divanadium pentoxide (V2O5) [P42/mbc], (1 0 0) slab by r2SCAN -> γ_surf 0.13 J/m^2
CuNi15La47C [Cm] by r2SCAN -> mass per unit volume 6.52 g/cm³, energy relative to competing phases 33 meV per atom, crystal binding energy relative to isolated atoms 4.30 eV atom⁻¹, Fermi-level density of states 1.02 per eV per atom
ZnBa2TeF4 [Pmn21] by r2SCAN -> volume per atom 22.2 Å³ per atom
Ta2Nb3V2B4C4 [Immm], (001) surface by RPBE -> adsorption energy of atomic hydrogen at the GGA-RPBE level 0.41 eV
CuSb2Te [R-3m] by r2SCAN+D4 -> net magnetic moment μ 0.00 μ_B/atom
praseodymium dititanate (Pr2Ti2O7) [Fd-3m], (1 1 0) slab by r2SCAN -> γ_surf 1.07 J/m^2
VCoO4 [I41md] by r2SCAN+U -> mass per unit volume 5.22 g/cm³, energy relative to competing phases 75 meV per atom
Ni3Hf (0001) [P63/mmc], no spin by r2SCAN -> WF 4.76 eV
Ru3Pt2 [P4/nmm] by r2SCAN -> volume per atom 14.2 Å³ per atom
TcMo16Zn6LiO56 [P1] by HSE06 -> theoretical electronic band gap 2.50 eV
SiOTe [P21/c] by r2SCAN+rVV10 -> mass per unit volume 3.80 g/cm³, energy relative to competing phases 151 meV per atom, crystal binding energy relative to isolated atoms 4.81 eV atom⁻¹
RbNaTa2O6 [P4/mmm] by an optimally tuned hybrid (PBE-based, with a spin-orbit correction) -> theoretical direct–fundamental bandgap difference (optimally tuned hybrid functional) 0.31 eV